Calculated properties

crystal  system  method  remark  result
thermal atomic layer deposition of molybdenum on Mo(111) from Mo(η3-allyl)Cp(CO)2 with H2 as the co-reactant  doses: 10 Pa for 2 s then 100 Pa for 10 s, with 5 s purges  a mean-field microkinetic model on r²SCAN+rVV10//rev-vdW-DF2 (worse than guessing on published processes)  this model missed its lab check; the precursor already loosens a ligand as it lands; the model has no sink for the precursor's carbon, so any that stays limits growth; no growth of Mo, with solid MoC favoured; that may be false, as this functional puts deposition too far uphill  net Mo growth per cycle (100 °C) 0.0061 atoms/nm²; net Mo growth per cycle (200 °C) 0.00 atoms/nm²; net Mo growth per cycle (300 °C) 0.00 atoms/nm²; net Mo growth per cycle (400 °C) 0.00 atoms/nm²
thermal MoSi2 ALD on Si-terminated hexagonal MoSi2(10-11) using a MoCl5/SiH3CH3 pulse sequence  doses: 10 Pa for 2 s then 100 Pa for 10 s, with 5 s purges  a mean-field microkinetic model on optB88-vdW//rev-vdW-DF2 (worse than guessing on published processes)  this model missed its lab check; some by-products' volatility is assumed; saturation is unsure, as dense layers rebuild the surface; no growth of MoSi2, with solid MoCl2 favoured; that may be false, as this functional puts deposition too far uphill  net Mo growth per cycle (100 °C) 0.00 atoms/nm²; net Si growth per cycle (100 °C) 0.00 atoms/nm²